First-principles data

* In2Al3BiSb4 (R3m), wavelength: 940, thickness: 800, diameter: 10, bias: 2.8, gap: HSE06, bands: hse06: HSE06, with r2SCAN's spin-orbit correction calculated band gap in the photodiode 0.71 eV
* Ge31Si (I-43m), wavelength: 940, thickness: 600, diameter: 5, bias: 1.2, gap: HSE06, bands: hse06, electron mobility: 3900, hole mobility: 1900: HSE06, with r2SCAN's spin-orbit correction (remark: with an input set by hand) calculated band gap in the photodiode 0.68 eV
* HgCdAsI (Pna21), wavelength: 355, thickness: 2000, diameter: 80, bias: 5, gap: HSE06, bands: semilocal: HSE06, with r2SCAN's spin-orbit correction calculated band gap in the photodiode 2.29 eV
* wurtzite zinc(II) sulfide (P63mc), wavelength: 355, thickness: 2000, diameter: 50, bias: 3, gap: HSE06, bands: semilocal: HSE06, without spin-orbit coupling calculated band gap in the photodiode 3.53 eV
* CdSiO3 (C2/c), wavelength: 248, thickness: 2000, diameter: 80, bias: 5, gap: HSE06, bands: semilocal: HSE06, with r2SCAN's spin-orbit correction calculated band gap in the photodiode 4.45 eV
* CdZn2Ge3As2P4 (Fdd2): HSE06, with r2SCAN's spin-orbit correction calculated band gap in the photodiode 1.53 eV
* BaCd2Zn2Se4S (P-4m2), wavelength: 355, thickness: 2000, diameter: 80, bias: 5, gap: HSE06, bands: semilocal: HSE06, with r2SCAN's spin-orbit correction calculated band gap in the photodiode 2.23 eV
* BaSrO2 (R-3m), wavelength: 248, thickness: 2000, diameter: 80, bias: 5, gap: HSE06, bands: semilocal: HSE06, with r2SCAN's spin-orbit correction calculated band gap in the photodiode 3.96 eV